{"formula": "Ge/H/Si(100)-(2×1) (single Ge adatom, one H per dimer atom)", "xc": "transition-state theory on PBEsol", "remark": "the same calculation in r2SCAN+rVV10 missed its lab check on barriers; the prefactor is assumed, and may be tenfold off", "rate per path of hopping in the easiest direction (25 °C) [s⁻¹]": 0.0022, "rate per path of hopping in the easiest direction (100 °C) [s⁻¹]": 3.5, "rate per path of hopping in the easiest direction (250 °C) [s⁻¹]": 17000, "rate per path of hopping in the easiest direction (400 °C) [s⁻¹]": 2e+06}
{"formula": "α-quartz silica", "case": "V(O)–V(O) complex, total magnetic moment 1 μB for q = +1 and 0 μB for q = 0, metastable configuration at q = 0", "xc": "HSE06", "remark": "one charge is never the lowest (negative U); such values missed their lab check", "relaxation energy (charge +1, from the geometry of charge 0) [eV]": 1.31, "Huang Rhys factor (charge +1, from the geometry of charge 0)": 29, "effective phonon energy (charge +1, along the +1/0 configuration coordinate) [meV]": 37, "relaxation energy (charge 0, from the geometry of charge +1) [eV]": 1.33, "Huang Rhys factor (charge 0, from the geometry of charge +1)": 27, "effective phonon energy (charge 0, along the +1/0 configuration coordinate) [meV]": 42}